Simulation summary

film of LaZn4 on 4H-SiC(000-1) by r2SCAN with HSE06 band edges (remark: this method failed its lab check) → electron barrier 2.12 eV, hole barrier 1.01 eV
LaCuO3(01-12) contact on WO3(001) by r2SCAN+rVV10 with HSE06 band edges (remark: this method failed a lab check: a barrier's change between two metals on one substrate) → electron barrier -0.38 eV, hole barrier 2.04 eV